Formula & Case & Functional & Remark & Energy of the transition state less that on the clean surface, both relative to the gas [eV] \\
\hline
the reaction Ru(MeCp)2* → Ru(MeCp)* + (MeCp)* on Ru(0001) precovered with 7.5 CO per nm² & 1.59 nm² cell & optB88-vdW//rev-vdW-DF2 & the same calculation in rev-vdW-DF2 missed its lab check on clean surfaces' barriers; the clean surface was searched harder than the layer; the clean surface's value is doubtful & -0.21 \\